Calculated properties

At the Boltzmann equation in the hybrid HSE06 level, Ag$_2$GaInS$_4$ (I$\bar{4}$2m) (temperature: 50) shows a mean lattice thermal conductivity at 50 K by the Boltzmann equation in HSE06 of 17.86 W/(m K), a lattice thermal conductivity in its worst direction at 50 K by the Boltzmann equation in HSE06 of 17.63 W/(m K), a ratio of the best direction's lattice thermal conductivity to the worst's at 50 K by the Boltzmann equation in HSE06 of 1.02, a mean width of the phonons, as a share of their frequency, at 50 K by the Boltzmann equation in HSE06 of 0.28 % and a share of the lattice thermal conductivity that is tunnelling between modes at 50 K by the Boltzmann equation in HSE06 of 0.11 %. According to Boltzmann equation in the hybrid HSE06, B$_4$O$_8$Th (C2/c) (temperature: 50) has a mean lattice thermal conductivity at 50 K by the Boltzmann equation in HSE06 of 143.80 W/(m K), a mean width of the phonons, as a share of their frequency, at 50 K by the Boltzmann equation in HSE06 of 0.04 % and a share of the lattice thermal conductivity that is tunnelling between modes at 50 K by the Boltzmann equation in HSE06 of 0.00 %.